Computed values

Compound	Functional	Remark	top zone-centre optical mode [1/cm]
half-Heusler NbRuSb	r2SCAN	without LO-TO splitting	229